Simulation summary

Q: What does DFT-HSE06 give for a pair made of a Cu atom occupying a Ga lattice site and a Si atom occupying an As lattice site (Cu_Ga–Si_As) in zincblende GaAs in F4̄3m (lowest-energy structure taken separately for each charge) (remark: the pair may not be bound; a charge isn't stable at this strain)?
A: The shift of the defect formation energy on +1.5% hydrostatic volume change, q = -3, Fermi level pinned at the valence band maximum is 3 meV, the change in defect formation energy at +2% biaxial strain in the (001) plane, most favorable orientation, charge state -3, Fermi level at the VBM is -424 meV, the E_form(ε = -1%) − E_form(ε = 0), uniaxial σ ∥ [110], q = -3, EF = EV, lowest-energy orientation is -183 meV and the E_form(ε = +1%) − E_form(ε = 0), uniaxial σ ∥ [110], q = -3, EF = EV, lowest-energy orientation is -103 meV.

Task: estimate the DFT-HSE06 result for a pair made of an Al atom occupying a Ti lattice site and an Y atom occupying a Ti lattice site (Al_Ti–Y_Ti) in anatase (TiO₂) (lowest-energy structure taken separately for each charge) (remark: an unsure charge correction; not checked against measurements).
Answer: shift of the defect formation energy on +1.5% hydrostatic volume change, q = -2, Fermi level pinned at the valence band maximum -246 meV, ΔE_form (+2% biaxial strain, (001) plane, q = -2, EF at VBM) -407 meV and E_form(ε = +1%) − E_form(ε = 0), uniaxial σ ∥ [100], q = -2, EF = EV, lowest-energy orientation -82 meV